DFT results

AgIn2PSe2 (I-4m2), Sn on In's site, in the growth that favours it most
functional: r2SCAN+rVV10 with HSE06 band edges
midgap formation energy: 0.55 eV